Simulation summary

compound & space group & theory & remark & result \\
\hline
cubic titanium trialuminide & - & r2SCAN & - & elongation of the equilibrium morphology 1; particle flatness (Wulff model) 1; area fraction of the dominant facet family in the Wulff shape 96 %; weighted surface energy of the Wulff shape 1.086 J/m²; nanoparticle formation energy (size 5 nm) -0.262 eV per atom; sphericity of the Wulff shape 0.86 \\
rubidium ruthenate(VI) & #62 & r2SCAN & - & elongation of the equilibrium morphology 1.04; particle flatness (Wulff model) 1.08; weighted surface energy of the Wulff shape 0.27 J/m²; nanoparticle formation energy (size 5 nm) -1.434 eV per atom \\
ordered Ta$_{0.5}$Nb$_{0.5}$ & #65 & r2SCAN & - & elongation of the equilibrium morphology 1.01; particle flatness (Wulff model) 1; weighted surface energy of the Wulff shape 2.47 J/m²; nanoparticle formation energy (size 5 nm) 0.350 eV per atom; sphericity of the Wulff shape 0.96 \\
La$_{2}$KTe$_{3}$ & #164 & r2SCAN+rVV10 & - & elongation of the equilibrium morphology 1; particle flatness (Wulff model) 1.17; area fraction of the dominant facet family in the Wulff shape 76 %; weighted surface energy of the Wulff shape 0.47 J/m²; nanoparticle formation energy (size 5 nm) -1.616 eV per atom; sphericity of the Wulff shape 0.85 \\
LHO pyrochlore & - & r2SCAN & - & elongation of the equilibrium morphology 1; particle flatness (Wulff model) 1; area fraction of the dominant facet family in the Wulff shape 100 %; weighted surface energy of the Wulff shape 1.33 J/m²; nanoparticle formation energy (size 5 nm) -3.695 eV per atom; sphericity of the Wulff shape 0.927 \\
Al$_{3}$Ti$_{2}$ & #83 & r2SCAN & - & elongation of the equilibrium morphology 1.11; particle flatness (Wulff model) 1; weighted surface energy of the Wulff shape 1.819 J/m²; nanoparticle formation energy (size 5 nm) -0.224 eV per atom; sphericity of the Wulff shape 0.92 \\
SnMgP$_{2}$ & #122 & r2SCAN+rVV10 & - & elongation of the equilibrium morphology 1.01; particle flatness (Wulff model) 1; area fraction of the dominant facet family in the Wulff shape 37 %; weighted surface energy of the Wulff shape 0.95 J/m²; nanoparticle formation energy (size 5 nm) -0.221 eV per atom; sphericity of the Wulff shape 0.957 \\
Ru$_{3}$Sc$_{5}$ & #193 & r2SCAN & - & elongation of the equilibrium morphology 1; particle flatness (Wulff model) 1.16; area fraction of the dominant facet family in the Wulff shape 28 %; weighted surface energy of the Wulff shape 1.423 J/m²; nanoparticle formation energy (size 5 nm) -0.242 eV per atom; sphericity of the Wulff shape 0.97 \\
Bi4O4Se3 & Amm2 & r2SCAN+rVV10 & - & elongation of the equilibrium morphology 1.03 \\
NdNbO4 & C2/c & r2SCAN & - & elongation of the equilibrium morphology 1.1; particle flatness (Wulff model) 1.367; area fraction of the dominant facet family in the Wulff shape 25 %; weighted surface energy of the Wulff shape 1.08 J/m²; nanoparticle formation energy (size 5 nm) -3.284 eV per atom; sphericity of the Wulff shape 0.92 \\
Hf$_{3}$Y$_{5}$N$_{8}$ & #166 & r2SCAN+rVV10 & - & elongation of the equilibrium morphology 1.01; particle flatness (Wulff model) 1; area fraction of the dominant facet family in the Wulff shape 100 %; weighted surface energy of the Wulff shape 1.591 J/m²; nanoparticle formation energy (size 5 nm) -1.861 eV per atom; sphericity of the Wulff shape 0.81 \\
Cs2RuO4 & Pnma & r2SCAN & - & elongation of the equilibrium morphology 1.05; particle flatness (Wulff model) 1.1; weighted surface energy of the Wulff shape 0.23 J/m²; nanoparticle formation energy (size 5 nm) -1.459 eV per atom \\
SnZn$_{2}$SiAs$_{4}$ & #82 & r2SCAN+rVV10 & - & elongation of the equilibrium morphology 1.04; particle flatness (Wulff model) 1; area fraction of the dominant facet family in the Wulff shape 38 %; weighted surface energy of the Wulff shape 0.89 J/m²; nanoparticle formation energy (size 5 nm) -0.090 eV per atom; sphericity of the Wulff shape 0.96 \\
Sr2ZnTeO6 & C2/m & r2SCAN & - & elongation of the equilibrium morphology 1.022; particle flatness (Wulff model) 1.06; area fraction of the dominant facet family in the Wulff shape 26 %; weighted surface energy of the Wulff shape 1.14 J/m²; nanoparticle formation energy (size 5 nm) -2.117 eV per atom; sphericity of the Wulff shape 0.95 \\
Cr3TiTe8 & R-3m & r2SCAN+rVV10 & - & elongation of the equilibrium morphology 1; particle flatness (Wulff model) 2.91; area fraction of the dominant facet family in the Wulff shape 56 %; weighted surface energy of the Wulff shape 0.38 J/m²; nanoparticle formation energy (size 5 nm) -0.365 eV per atom; sphericity of the Wulff shape 0.77 \\
Cs3GaSe3 & P21/c & r2SCAN+rVV10 & - & elongation of the equilibrium morphology 1.122; particle flatness (Wulff model) 1.2; area fraction of the dominant facet family in the Wulff shape 29 %; weighted surface energy of the Wulff shape 0.27 J/m²; nanoparticle formation energy (size 5 nm) -1.229 eV per atom; sphericity of the Wulff shape 0.90 \\
CuGePSe & #160 & r2SCAN & - & elongation of the equilibrium morphology 1.15; particle flatness (Wulff model) 1; area fraction of the dominant facet family in the Wulff shape 37 %; weighted surface energy of the Wulff shape 0.56 J/m²; nanoparticle formation energy (size 5 nm) -0.108 eV per atom; sphericity of the Wulff shape 0.93 \\
ordered In$_{0.875}$Al$_{0.125}$Sb & #216 & r2SCAN+rVV10 & - & elongation of the equilibrium morphology 1; particle flatness (Wulff model) 1; area fraction of the dominant facet family in the Wulff shape 84 %; weighted surface energy of the Wulff shape 0.59 J/m²; nanoparticle formation energy (size 5 nm) -0.041 eV per atom; sphericity of the Wulff shape 0.935 \\
Ir$_{3}$Sr$_{2}$O$_{8}$ & #166 & r2SCAN & - & elongation of the equilibrium morphology 1; particle flatness (Wulff model) 1.36; weighted surface energy of the Wulff shape 1.067 J/m²; nanoparticle formation energy (size 5 nm) -1.472 eV per atom; sphericity of the Wulff shape 0.92 \\
Tm3Co2Si7 & Cmmm & r2SCAN & - & elongation of the equilibrium morphology 1.09; particle flatness (Wulff model) 1.002; weighted surface energy of the Wulff shape 1.31 J/m²; nanoparticle formation energy (size 5 nm) -0.469 eV per atom; sphericity of the Wulff shape 0.92 \\
Zr$_{9}$C$_{2}$N$_{4}$ & #165 & r2SCAN & - & elongation of the equilibrium morphology 1; particle flatness (Wulff model) 1.01; weighted surface energy of the Wulff shape 1.953 J/m²; nanoparticle formation energy (size 5 nm) -1.067 eV per atom; sphericity of the Wulff shape 0.96 \\
Mn$_{2}$TaB$_{4}$ & #71 & r2SCAN & - & elongation of the equilibrium morphology 1.01; particle flatness (Wulff model) 1.123; area fraction of the dominant facet family in the Wulff shape 53 %; weighted surface energy of the Wulff shape 2.47 J/m²; nanoparticle formation energy (size 5 nm) -0.421 eV per atom; sphericity of the Wulff shape 0.91 \\
tricalcium disilicate & #14 & r2SCAN+rVV10 & - & elongation of the equilibrium morphology 1.09; particle flatness (Wulff model) 1.031; area fraction of the dominant facet family in the Wulff shape 17 %; weighted surface energy of the Wulff shape 1.14 J/m²; nanoparticle formation energy (size 5 nm) -3.227 eV per atom; sphericity of the Wulff shape 0.94 \\
ZnSO4 & Pnma & r2SCAN & - & elongation of the equilibrium morphology 1.21; particle flatness (Wulff model) 1.23; area fraction of the dominant facet family in the Wulff shape 44 %; weighted surface energy of the Wulff shape 0.52 J/m²; nanoparticle formation energy (size 5 nm) -1.517 eV per atom; sphericity of the Wulff shape 0.912 \\
BaO$_{2}$·8H$_{2}$O & #15 & r2SCAN & - & elongation of the equilibrium morphology 1.02; particle flatness (Wulff model) 1.588; area fraction of the dominant facet family in the Wulff shape 33 %; weighted surface energy of the Wulff shape 0.36 J/m²; nanoparticle formation energy (size 5 nm) -1.144 eV per atom; sphericity of the Wulff shape 0.90 \\
In$_{2}$CaSb$_{2}$ & #194 & r2SCAN+rVV10 & - & elongation of the equilibrium morphology 1.15; particle flatness (Wulff model) 1; area fraction of the dominant facet family in the Wulff shape 37 %; weighted surface energy of the Wulff shape 0.70 J/m²; nanoparticle formation energy (size 5 nm) -0.396 eV per atom; sphericity of the Wulff shape 0.96 \\
LaSrO & #12 & r2SCAN+rVV10 & - & elongation of the equilibrium morphology 1.06; particle flatness (Wulff model) 1.353; area fraction of the dominant facet family in the Wulff shape 23 %; weighted surface energy of the Wulff shape 0.53 J/m²; nanoparticle formation energy (size 5 nm) -1.868 eV per atom; sphericity of the Wulff shape 0.91 \\
In$_{4}$Se$_{3}$S$_{2}$ & #12 & r2SCAN+rVV10 & with most of the surface rearranged & elongation of the equilibrium morphology 1.321; particle flatness (Wulff model) 1.08; area fraction of the dominant facet family in the Wulff shape 29 %; weighted surface energy of the Wulff shape 0.35 J/m²; nanoparticle formation energy (size 5 nm) -0.573 eV per atom; sphericity of the Wulff shape 0.89 \\
Ti$_{4}$InN$_{3}$ & #194 & r2SCAN & - & elongation of the equilibrium morphology 1.02; particle flatness (Wulff model) 1; area fraction of the dominant facet family in the Wulff shape 25 %; weighted surface energy of the Wulff shape 1.91 J/m²; nanoparticle formation energy (size 5 nm) -1.412 eV per atom; sphericity of the Wulff shape 0.94 \\
Bi$_{3}$CuZr$_{5}$ & #193 & r2SCAN+rVV10 & - & elongation of the equilibrium morphology 1.16; particle flatness (Wulff model) 1; area fraction of the dominant facet family in the Wulff shape 55 %; weighted surface energy of the Wulff shape 1.38 J/m²; nanoparticle formation energy (size 5 nm) -0.272 eV per atom; sphericity of the Wulff shape 0.93 \\
TiTaN & P3m1 & r2SCAN & - & elongation of the equilibrium morphology 1.12; particle flatness (Wulff model) 1; area fraction of the dominant facet family in the Wulff shape 77 %; weighted surface energy of the Wulff shape 2.40 J/m²; nanoparticle formation energy (size 5 nm) -1.006 eV per atom; sphericity of the Wulff shape 0.88 \\
Al2CrF9 & P-3m1 & r2SCAN+U & - & elongation of the equilibrium morphology 1.22; particle flatness (Wulff model) 1; area fraction of the dominant facet family in the Wulff shape 43 %; weighted surface energy of the Wulff shape 0.89 J/m²; nanoparticle formation energy (size 5 nm) -3.492 eV per atom; sphericity of the Wulff shape 0.92 \\